First-principles data

At the AM05 level, Pt2RhAl3 [P4/mmm] shows a density of states within about 0.2 eV of the Fermi energy of 0.378 states/eV per atom.
According to HSE06, Ta2Ag9Ni [I4/mmm] (I4/mmm order with 56% unlike pairs) (remark: doubtful: it includes the strain energy of another functional's geometry) has a ΔE relative to the P4/mmm configuration of -109.1 meV atom⁻¹.
At the v2-sregTM level, NbFeAs [P-62m] (remark: not the ground state) shows a calculated band gap E_g of 0.0 eV.
At the HSE06 level, LiLa2AuO2Te2 [P-4m2] shows a calculated direct band gap of 2.204 eV and a harmonic mean of the directional hole effective masses of 0.416 m₀.
At the LDA level, Zr2Zn3Al3 [Pmmm] (+1.5% biaxial strain in the (100) plane) shows a density of states within about 0.2 eV of the Fermi energy of 0.303 states/eV per atom.
According to AM05, KSbSe2 [P4/mbm] (remark: doubtful: it includes the strain energy of another functional's geometry) has a formation energy per atom of -0.4 eV per atom.
At the HSEsol level, MgAu5Sn [P4/mmm] shows a bulk modulus of 111 GPa.
At the r²SCAN level, La3Tl4Sn2 [C2/m] shows an average volume per atom of 31 Å^3/atom.
At the PBEsol level, FeNi [Pm-3m] shows a lattice constant a of 2.807 Å, a ρ of 8.604 g/cm3, a mean nearest-neighbor separation of 2.431 Å and a shortest distance between nickel and a neighbouring atom of 2.431 Å. In the lab, FeNi (tetrataenite, P4/mmm) shows a density of 8.28 g/cm³.
At the HSE06 level, Ca2LaInS4 [Imma] (Imma order with 62% unlike pairs) (remark: doubtful: it includes the strain energy of another functional's geometry) shows a ΔE relative to the P2/m configuration of 10.19 meV atom⁻¹.
At the r²SCAN level, Ga2GeN [P6_3/mmc] (at 6 GPa) shows an average volume per atom of 13 Å^3/atom.
At the r²SCAN+D3(BJ) level, Ta2Sn3Te10 [P-3m1] (+2% biaxial strain in the (0001) plane) shows a lattice constant a of 4.040 Å, a lattice parameter c of 33.13 Å, a ρ of 7.071 g/cm3, a mean nearest-neighbor separation of 2.901 Å, a distance from tellurium to the closest atom in its first coordination shell of 2.857 Å and a maximum first-shell bond length around tellurium of 2.933 Å.
At the r²SCAN+D3(BJ) level, C4Br4S3 [P-1] (at 3 GPa) shows an average volume per atom of 20 Å^3/atom.
According to HSE06, Ag4SiGeS6 [Cm] has a calculated direct band gap of 2.264 eV.
According to HSE06, PtNiAl2 [Fm-3m] has a formation energy per atom of -1.0 eV per atom.
According to PBEsol, Li2InBS4 [I-4] has an average volume per atom of 19 Å^3/atom.